Computed values

Within HSE06 on r²SCAN geometries, the 4H polytype of SiC (P6₃mc) with beryllium substituted for 2.78% of its carbon atoms (1.3×10²¹ dopants per cm³) (r2SCAN cell dimensions of the dopant-free crystal, periodic neutral dopants, k site 4-fold coordinated by Si, local point group 3m, spin-orbit effects excluded) (remark: not checked against measurements; another form is close in energy, and other methods may prefer it; the valence band edge is ill-defined) is found to have a calculated band center of the third-lowest majority-spin impurity band in the gap above the VBM of 0.940 eV, a calculated bottom of the third-lowest majority-spin impurity band in the gap (above the valence band edge) of 0.89 eV, a calculated top of the third-lowest majority-spin impurity band in the gap (above the valence band edge) of 1.10 eV, a fractional occupation of the third-lowest majority-spin gap-state band of 100 %, a share on Be of the third-lowest majority-spin impurity band in the gap of 25 % and a share on Be's neighbors of the third-lowest majority-spin impurity band in the gap of 27 %.
the 4H polytype of SiC (P6₃mc) with beryllium substituted for 6.25% of its carbon atoms (3.0×10²¹ dopants per cm³) (r2SCAN cell dimensions of the dopant-free crystal, periodic neutral dopants, k site 4-fold coordinated by Si, local point group 3m, spin-orbit effects excluded) was studied in HSE06 on r²SCAN geometries (remark: not checked against measurements; another form is close in energy, and other methods may prefer it; the valence band edge is ill-defined), where its calculated band center of the third-lowest majority-spin impurity band in the gap above the VBM equals 1.85 eV, its calculated bottom of the third-lowest majority-spin impurity band in the gap (above the valence band edge) equals 0.78 eV, its calculated top of the third-lowest majority-spin impurity band in the gap (above the valence band edge) equals 2.64 eV, its fractional occupation of the third-lowest majority-spin gap-state band equals 22 %, its share on Be of the third-lowest majority-spin impurity band in the gap equals 31 % and its share on Be's neighbors of the third-lowest majority-spin impurity band in the gap equals 36 %.